DFT results

According to r²SCAN, ZnSc6Se5 (C2/m) has a colour CIELAB (L*) of 68, a colour CIELAB (a*) of 4, a colour CIELAB (b*) of 11 and a colour CIELAB (C*) of 12.

According to r²SCAN, MgIn6Ga2 (Immm) has a volume of 24.3 Å³ per atom.

According to r²SCAN, the 119Sn Mössbauer spectrum of Fe2MnSn (I4mm) has an isomer shift against CaSnO3 or SnO2 (Sn) of 1.36 mm/s, a quadrupole splitting (Sn) of -0.30 mm/s, a field gradient Vzz (Sn) of 3.58 ×10²¹ V/m² and a field gradient's asymmetry (Sn) of 0.00.

At the HSE06 level, AgSO4 (P-1) shows a calculated least direct gap of 2.02 eV.